First-principles data

Calculations on a TiGeSi(010) slab [Fdd2, No. 43] (4.3 Å slab) with LDA yield a work function of 4.42 eV.
With LDA, we obtain for a free-standing 2D crystal of B₆C₃Se₂S a hole mass (harmonic mean over directions) of 0.334 m_e.
Calculations on a dhcp Cu(0001) slab (6.3 Å slab) with PBE+D3 yield a work function of 4.78 eV. Experimentally, Cu (Fm-3m) has a work function of 4.7 eV (photoelectric).
Calculations on a HfZrCN(11-20) slab [R3m, No. 160] (8.1 Å slab) with PBE (remark: doubtful) yield a density of states within about 0.2 eV of the Fermi level of 0.279 states/eV per atom.